tetragonal YMn4Ga4Al4 (No. 139) by r2SCAN → modulus of rigidity (G) 69.6 GPa, tensile modulus 163 GPa, lateral contraction ratio ν 0.17, density 5.70 g/cm³, incompressibility K 80.2 GPa, A^U 0.13
PtAuZn$_{6}$ (C2/m, no. 12) by r2SCAN → (ρλ)_max (worst transport axis) 12.2 ×10⁻¹⁶ Ω m²